Computed values

1. tungsten disilicide (space group I4/mmm, No. 139), C interstitial defect, alternative low-energy configuration, C coordinated to 2 W and 4 Si, 1.61 Å from the closest W site of the defect-free lattice: PBEsol on rescaled r2SCAN geometries (remark: not checked against measurements) ΔE without ZPE vs. the lowest-energy r2SCAN site (C next to 3 Si and 2 W) 0.08 eV